Simulation summary

Formula & Space group & Case & Theory & Remark & Result \\
\hline
HfZrCN & P4/mmm & - & DFT (PBE) & doubtful: it includes the strain energy of another functional's geometry & formation energy -1.5 eV atom⁻¹ \\
rhombohedral Bi$_2$Te$_2$Se & R3m & $\mathrm{Te_{Se}}$[0], vs. pure elements, 35 atoms/cell & PBE+D3(BJ) & - & defect formation enthalpy ΔH$_f$ 0.3 eV \\
L10 ZnNi & - & $\mathrm{Zn_{Ni}}$[0], 32-site supercell, μ_Ni at the Ni-rich limit & SevenNet-l3i5 (machine-learned potential) & - & defect formation enthalpy ΔH$_f$ 0.9 eV \\
monoclinic SnHfGe$_2$O$_8$ & Cm & - & DFT (r2SCAN) & doubtful: it includes the strain energy of another functional's geometry & formation energy -2.3 eV atom⁻¹ \\
triclinic Si$_5$C$_7$ & P1 & - & DFT (PBE) & - & average electron effective mass 0.54 m_0 \\
monoclinic MoSnS$_4$ & Cm & - & PBE+D3(BJ) & - & formation energy -0.5 eV atom⁻¹ \\
monoclinic SnTiSe$_4$ & P2/m & nanosheet, 2 layers thick & LDA (VWN) & - & DOS within ~0.2 eV of E$_F$ 0.237 states/eV per atom \\
rhombohedral ordered Mg$_{0.5}$Cd$_{0.5}$S(11$\bar{2}$0) & R$\bar{3}$m & 15.2 Å thick & DFT (PBE) & - & surface energy γ 0.7 J m-2 \\
monoclinic BiSb$_3$SeTe$_5$ & Cm & - & HSE06@PBE & - & calculated ε(lowest unoccupied) − ε(highest occupied) 0.033 eV \\
cubic Co$_2$Zr & Fd$\bar{3}$m & $\mathrm{Ni_{Co}}$, site fraction 1/16 & DFT (PBEsol) & - & energy of substitution -0.1 eV \\
monoclinic Mo$_2$W$_2$Se$_7$Te & Pm & - & HSEsol & - & calculated E$_g$ 1.2 eV \\
WMoN2 & P3m1 & neutral W vacancy, 36-atom cell, from the pure elements & DFT (PBE) & - & defect formation enthalpy ΔH$_f$ 1.7 eV \\